Simulation summary

- Ag2ZnSiS2Se2 (Fmm2): TASK hole mass (harmonic mean over directions) 0.796 m_e
- In3AlAs2Sb2 (#156): GAM (remark: without LO-TO splitting) highest zone-center phonon frequency 308 cm⁻¹
- SrBa2Br5Cl (#8): r2SCAN meta-GGA formation energy -2.66 eV per atom
- ordered Ba0.25Sr0.75S (#123): PET-OMat-S (machine-learned potential) bulk modulus 46 GPa
- YPb2 (#63), (100)-plane biaxial strain: -0.75%: r2SCAN meta-GGA lowest optical phonon at the zone centre (negative if imaginary) 35.82 cm⁻¹
- BaLaV2O5 (P4/mmm): DFT (PBEsol) net magnetic moment 0.12 μB per atom
- CaMgAgAuCd (#20), constrained to the CaMgAgAuZn lattice: WC density of states within about 0.2 eV of the Fermi level 0.485 states/eV per atom
- K2N3Br (#127): optB88-vdW mean electron effective mass 0.82 electron masses
- InGaSSe (#31): DFT (PBEsol) static dielectric constant 17.9
- CaMn2Si2N (#139): MACE-MPA-0 (machine-learned potential) (remark: not the ground state) volume 14.0 Å³ per atom
- BaSrPtZn (#160): HSE12+SOC computed band gap 0.00 eV
- Rb5KO2Te (P4/mmm): SevenNet-l3i5 (machine-learned potential) lowest optical phonon at the zone centre (negative if imaginary) 37.43 cm⁻¹